At the vdW-DF2 level, In2Al3Ga3P6Sb2 (space group Cm) (remark: doubtful: it includes the strain energy of another functional's geometry) shows a heat of formation of -0.32 eV/atom.
According to PET-OMAD-S+D3(BJ) (machine-learned potential), As5P3 (space group P1, #1) (P1 order with 58% unlike pairs) has a heat of formation of 0.06 eV/atom.
According to DFT (r2SCAN), BaGe2 (space group P6/mmm) has a heat of formation of -0.54 eV/atom.
According to r²SCAN-L, tin titanium selenide (SnTi2Se6) (space group C2/m, #12) (remark: doubtful: it includes the strain energy of another functional's geometry) has a heat of formation of -0.92 eV/atom.
At the DFT (PBEsol) level, Cu8Al intermetallic (space group C2/m, #12) shows a heat of formation of -0.09 eV/atom.
According to rev-vdW-DF2, Ag2TeBr6 (space group R-3, #148) has a heat of formation of -0.57 eV/atom.
According to LAK, Ir4La2GeSi3 (space group P-4m2, #115) (remark: doubtful: it includes the strain energy of another functional's geometry) has a heat of formation of -1.05 eV/atom.
According to r²SCAN+rVV10, CsLiSn4Cl10 (space group I422) (remark: doubtful: it includes the strain energy of another functional's geometry) has a heat of formation of -1.41 eV/atom.
At the HSE06+D3(BJ) level, C6H6N2OSe2 (space group P2_1, #4) (remark: doubtful: it includes the strain energy of another functional's geometry) shows a heat of formation of 0.04 eV/atom.
According to MACE-MPA-0 (machine-learned potential), lanthanum zirconium palladium germanide (LaZrPd2Ge2) (space group P-3m1, #164) has a heat of formation of -0.89 eV/atom.
According to hybrid DFT (HSE06), PdRu5Ge3 (space group Amm2) has a heat of formation of -0.13 eV/atom.
At the DFT (PBEsol) level, Sc5Ag4Sn intermetallic (space group P4/mmm, #123) shows a heat of formation of -0.37 eV/atom.
At the HSE06+D3(BJ) level, AuSi6F5 (space group Cmcm) (remark: doubtful: it includes the strain energy of another functional's geometry) shows a heat of formation of -0.93 eV/atom.
At the DFT (r2SCAN) level, strontium calcium oxide (SrCaO2) (space group P-3m1, #164) shows a heat of formation of -2.96 eV/atom.
According to hybrid DFT (HSE06), K2BaMnV2O8 (space group P-3m1) has a heat of formation of -2.57 eV/atom.
At the DFT (PBEsol) level, Ta3HfSi2Ge2 (space group Pm, #6) shows a heat of formation of -0.42 eV/atom.